| Compound | Theory | Remark | Result |
|---|---|---|---|
| Mo diffusion along the symmetric tilt grain boundary of hcp Ru with boundary plane (10-12) and tilt axis [1-210] | r²SCAN | this method missed its lab check | energy of Mo in the substitutional position above its ground-state configuration there 0.00 eV; substitutional molybdenum–ruthenium vacancy pair energy relative to the most stable molybdenum state there 1.61 eV |
| Mo diffusion in bulk Ir | GGA-PBEsol | the same calculation in r2SCAN missed its lab check | energy of Mo in the substitutional position above its ground-state configuration there 0.00 eV; substitutional molybdenum–iridium vacancy pair energy relative to the most stable molybdenum state there 1.84 eV |